First-principles data

1. Ag$_3$PTe$_4$ (No. 31): r2SCAN meta-GGA formation enthalpy -0.01 eV per atom
2. LaYInGa (No. 216): optB86b-vdW (remark: doubtful: it includes the strain energy of another functional's geometry) formation enthalpy -0.55 eV per atom
3. SrGeOSe$_2$ (No. 19): r2SCAN+rVV10 formation enthalpy -1.66 eV per atom
4. chalcopyrite AgGaS2 (I-42d): SevenNet-l3i5+D3(BJ) (machine-learned potential) formation enthalpy -0.58 eV per atom [lab value: formation enthalpy = -302.8 kJ/mol (298 K, EMF)]
5. MgCd3Zn2Te6 (Cm): r2SCAN meta-GGA formation enthalpy -0.63 eV per atom
6. V9Mo2 (C2/m): HSE06 hybrid DFT formation enthalpy -0.07 eV per atom
7. Ca2ZrSnN4 (P2/m): GAM formation enthalpy -0.44 eV per atom
8. Tm$_2$Au$_2$In (No. 127): DFT (PBEsol) formation enthalpy -0.78 eV per atom
9. Au5Cu2 (C2/c): r2SCAN meta-GGA formation enthalpy -0.01 eV per atom
10. La$_3$YSi$_4$ (No. 38): r2SCAN meta-GGA formation enthalpy -0.82 eV per atom
11. PbSe$_2$ (No. 140): HSE06 hybrid DFT (remark: doubtful: it includes the strain energy of another functional's geometry) formation enthalpy -0.36 eV per atom
12. LaScHfPt$_2$ (No. 119): PET-OMat-S (machine-learned potential) formation enthalpy -0.98 eV per atom
13. La2Ni2Sn (P4/mbm): r2SCAN meta-GGA formation enthalpy -0.53 eV per atom
14. ZrSnS$_3$Se (No. 31), isolated sheet, 1-layer slab: rMS-RPBEl (remark: doubtful: it includes the strain energy of another functional's geometry) formation enthalpy -0.86 eV per atom
15. Zr5Ru (C2/m): HSE06 hybrid DFT (remark: doubtful: it includes the strain energy of another functional's geometry) formation enthalpy -0.23 eV per atom
16. Hf2NbGe2 (P4/mbm): optB88-vdW (remark: doubtful: it includes the strain energy of another functional's geometry) formation enthalpy -0.59 eV per atom
17. ZnSnSbBi (No. 160): DFT (PBEsol) formation enthalpy 0.08 eV per atom
18. Zr$_6$AuAg (No. 139): GAM (remark: doubtful: it includes the strain energy of another functional's geometry) formation enthalpy -0.07 eV per atom
19. Cu2ZnCl4 (I-42m): HSE06 hybrid DFT formation enthalpy -0.92 eV per atom
20. nadorite (PbSbO$_2$Cl): DFT-LDA (remark: doubtful: it includes the strain energy of another functional's geometry) formation enthalpy -1.55 eV per atom
21. TiPtSO$_3$ (No. 8): HSE06 hybrid DFT (remark: doubtful: it includes the strain energy of another functional's geometry) formation enthalpy -1.39 eV per atom
22. LaNi$_2$Ga$_5$ (No. 71): DFT (PBEsol) formation enthalpy -0.57 eV per atom
23. AgF (No. 194): r2SCAN+SOC formation enthalpy -1.15 eV per atom [lab value: AgF (fluorargyrite): formation enthalpy = -48.9 kcal/mol (298 K)]
24. Nb$_2$Pt$_2$S$_4$Te$_3$Se (No. 1): rev-vdW-DF2 (remark: doubtful: it relaxed to a cell whose proportions differ from the given one's by over 8%) formation enthalpy -0.60 eV per atom